DFT results

crystal	space group	system	functional	result
TiCaGe2O7	C2	N at the O position (site 2 of 4), 1 of 21 replaced	r²SCAN	a-axis lattice constant 6.886 Å; length of lattice vector b 8.496 Å; length of lattice vector c 4.798 Å; average distance from the dopant atom to the nearest neighboring atom 1.801 Å; relative change in mean atomic volume 1.310 %
Ga4Pd3Y	P4/mmm	Ag at the Pd position (8-fold site), x_Ag = 8.33%	r²SCAN	a-axis lattice constant 4.072 Å; length of lattice vector c 8.780 Å; ⟨d⟩ from the doped site to its 8 NNs 2.621 Å; relative change in mean atomic volume 0.484 %
V2TiC2	Immm	-	r²SCAN	a-axis lattice constant 2.997 Å; length of lattice vector b 4.007 Å; length of lattice vector c 9.202 Å
TiSn2TaS8	-	sheet	r²SCAN	a-axis lattice constant 3.538 Å; length of lattice vector b 12.74 Å; vertical height h between the lowest and highest atoms 2.908 Å
AlPtFeHf	F-43m	-	r²SCAN	a-axis lattice constant 6.238 Å; mass per unit volume 12.49 g/cc; mean distance to the closest neighbouring atom 2.701 Å; minimum interatomic distance 2.701 Å
SnSi3	C2/m	Ga at the Sn position, x_Ga = 12.5%	r²SCAN	a-axis lattice constant 15.09 Å; length of lattice vector b 3.913 Å; length of lattice vector c 6.992 Å; ⟨d⟩ from the doped site to its 4 NNs 2.466 Å; relative change in mean atomic volume -1.766 %
Ge4Sb4S5Te5	P1	Cl at the S position (site 4 of 5), 1 of 10 replaced	rVV10	a-axis lattice constant 4.203 Å; length of lattice vector b 7.060 Å; length of lattice vector c 17.66 Å; ⟨d⟩ from the doped site to its 3 NNs 2.859 Å; relative change in mean atomic volume 1.598 %
SnO	Pca21	-	r2SCAN+rVV10	a-axis lattice constant 5.343 Å; length of lattice vector b 5.618 Å; length of lattice vector c 5.069 Å